Simulation summary

r²SCAN gives orthorhombic Ru₆TaTi₅ in Cmmm a volume of 14.7 Å3/atom.